Simulation summary

HSE06 predicts that Ta3MoC4 in Pmmm has a K0 of 354 GPa.

PBEsol gives NbSi₄GeC₄ in Cm, #8 a K0 of 174 GPa.

HSE06 predicts that MgLa₂Ag in Fm3̄m, #225 has a K0 of 40 GPa.

LDA gives ordered PbSi₀.₅Ge₀.₅C in P3m1, #156 a K0 of 65 GPa.

PBEsol gives Cs₂NaNbSe₄ in I4̄2m, #121 a K0 of 16 GPa.

PET-MAD-S 1.6 (machine-learned potential) gives Hf₂LiGa in Fm3̄m, #225 a K0 of 87 GPa.

PET-OMat-S (machine-learned potential) predicts that ErCoAg in Imma, #74 has a K0 of 90 GPa.

PBEsol predicts that Zr₂Mo₃Al in R3̄m, #166 has a K0 of 177 GPa.